Computed values

When the etch step (*O)2SiF2 + CF3(g) → (*O)SiF2(CF3) + *O• (CF3• breaking the Si-O back bond, from the Si side; once the site has reacted with 1 HF) on F-covered amorphous SiO$_{2}$ (4.1 F atoms/nm²) (starting geometry around one Si atom: Si-F bonds of 1.56 and 1.57 Å, Si-O bonds of 1.60 and 1.60 Å, in a cell of 1.45 nm²) is calculated with r²SCAN+rVV10 (remark: one patch of a glass that a learned potential made; one site of one small amorphous model; the surface is metastable, as it has a lower form), the Bader charge of the reacting O atom at the transition state is -1.03 e, the Bader charge of the reacting Si atom at the transition state is 3.31 e and the Bader charge of the reacting C atom at the transition state is 1.27 e.

We ran r²SCAN+rVV10 on the reaction O-H* + ZnEt2 → O-ZnEt* + C2H6 (first ligand exchange) on GaN(0001), with OH on three in four of the top Ga atoms and H2O on the rest (1.05 nm² cell) (remark: other bonds change too; the polar slab has an unscreened field; the saddle covers only a later part of the step) and found that its Bader charge of the reacting O atom at the transition state is -1.26 e, its Bader charge of the reacting H atom at the transition state is -0.02 e, its Bader charge of the reacting Zn atom at the transition state is 1.08 e and its Bader charge of the reacting C atom at the transition state is 0.05 e.